1. Ir2CaP2 (space group P3221), temperature: 600, carriers: electrons, doping: 19: strained cells' stresses (r²SCAN+rVV10) longitudinal modulus, as AMSET was given it 229 GPa
2. Mg2Ge3O8 (space group C2/m): strained cells' stresses (r²SCAN) longitudinal modulus, as AMSET was given it 248 GPa
3. Al2SiTe (space group I-42d): strained cells' stresses (r²SCAN) longitudinal modulus, as AMSET was given it 102 GPa
4. Al2Te2Se (space group Cc): strained cells' stresses (r²SCAN+rVV10) longitudinal modulus, as AMSET was given it 55 GPa